## zinc-blende GaAs (space group F-43m), Sn on Ga's site next to a vacancy of As, charge +2, atom: Sn with 3 As at 2.69 to 2.70 Å, part of the defect
r²SCAN ΔSCF results
remark: such values missed their lab check, which had only other elements; one k-point can split like atoms by about 0.3 eV
Sn 3d XPS chemical shift vs. Sn on the Ga site (q = +1): -0.38 eV
initial-state contribution to the Sn 3d core-level shift relative to substitutional Sn on the Ga site in charge state +1: -0.35 eV
final-state contribution to the Sn 3d core-level shift relative to Sn on the Ga site in charge state +1: -0.03 eV